Simulation summary

Compound; Symmetry; System; Method; Result
FeCo3Ga2; P4/mmm; -; DFT (r2SCAN); magnetic moment 0.87 μB per atom
NpTi2O6; C2/m; -; DFT (r2SCAN); magnetic moment 0.00 μB per atom
In2SeS; R3m; -; r2SCAN+rVV10; magnetic moment 0.00 μB per atom
Zr4BN2; C2/m; -; DFT (r2SCAN); bulk modulus K 171 GPa
CdAlBiTe; R3m; -; r2SCAN+rVV10; "D_calc 5.98 g/cc; E_compound − E_competing phases 12 meV/atom; energy of cohesion 2.78 eV atom⁻¹"
Ca7Mg4PdO12; P3m1; -; PBE0; atomic volume 12.0 Å³ per atom
LaZn3As3; Pnma; -; r2SCANh; "calculated smallest direct band-gap energy E_g,dir 0.81 eV; calculated band gap in the presence of spin-orbit coupling 0.60 eV; D_calc 6.22 g/cc; E_compound − E_competing phases -31 meV/atom"
Mg56SnSi7N48; F222; -; DFT (r2SCAN); atomic volume 11.5 Å³ per atom
ZrTi15Sn8O48; C2; -; r2SCANh; magnetic moment 0.00 μB per atom
Al2MoO6; P42/mnm; -; r2SCAN+rVV10; E_f -2.77 eV atom⁻¹
CdZn2S3; Cmc21; -; r2SCAN+rVV10; "D_calc 4.46 g/cc; E_compound − E_competing phases 4 meV/atom; energy of cohesion 3.23 eV atom⁻¹"
Zr2TcTl; Fm-3m; (100) surface; DFT (r2SCAN); work function Φ 3.82 eV
La7LuTi8Sb8O48; P312; -; hybrid DFT (HSE06); calculated VBM–CBM gap 4.72 eV
AuW23N48; P1; -; hybrid DFT (HSE06); calculated VBM–CBM gap 0.26 eV
Pb31OsSe32; Fmm2; -; r2SCAN+rVV10; "modulus of rigidity (G) 26 GPa; Young modulus 67 GPa"
SrMo2O5(SeO3)2; P-1; -; r2SCAN+rVV10; bulk modulus K 42 GPa